Computed values

formula, method, total dipole moment [D], highest occupied molecular orbital (HOMO) energy [eV], theoretical ΔE_HOMO-LUMO [eV], ZPE [kJ mol⁻¹], standard-state entropy at 298 K [J/(mol K)], harmonic wavenumber of the strongest infrared band [cm^-1]
gaseous GeF2Cl2, PBE0-D3(BJ), 1.28, -10.16, 7.96, 20.3, 341, 484